compound	space group	system	functional	remark	calculated band gap [eV]	lab value
PdZn<sub>3</sub>	P6<sub>3</sub>/mmc	-	HSE06	-	0.0	-
CrB-type vanadium monoboride	-	-2.4% uniaxial strain along [010], other dimensions held	r2SCAN	-	0.0	unstrained VB (Cmcm): band gap 0 eV (metallic, no gap)
MgCdSi2P4	I-4	-	HISS	-	2.4	-
In7P5Sb2	R3m	-	optB88-vdW	-	0.0	-
KAgC<sub>2</sub>	P4/mmm	-	HSE06	-	3.3	-
SrCeHg<sub>2</sub>	P4/mmm	-	HSE06	-	0.0	-
Sr<sub>4</sub>Ga<sub>6</sub>O<sub>12</sub>Te	I-43m	-	LAK	-	2.5	-
NbRuIrMo	Pmmm	-	WC+SOC	-	0.0	-
BaIr2Cu	Cm	-	PBEsol	-	0.0	-
33R-SiC	R3m	-1.5% biaxial strain in the (0001) plane	DD-RSH-CAM	doubtful: the result may have an error that comes from the set-up or the analysis	4.1	unstrained SiC (33R, R3m): band gap 3.01 eV (4.2 K, indirect, exciton gap (exciton binding energy not added))
AgAl	Cmcm	-	PBEsol	-	0.0	-
TaRu<sub>5</sub>	P-62m	-	HSE06	-	0.0	-
SrAs2Se4	P1	-	GW (G0W0@HSE06)	-	2.1	-
HfSn<sub>2</sub>S<sub>6</sub>	R-3	at 1 GPa	optB88-vdW	doubtful: the gap is so narrow that the bands may be crossed or inverted	0.1	-
RbTlO<sub>2</sub>	R-3m	-	HSE06@PBE	-	2.0	-
Lu<sub>2</sub>AuO<sub>2</sub>	I4/mmm	-	HSE06	-	0.0	-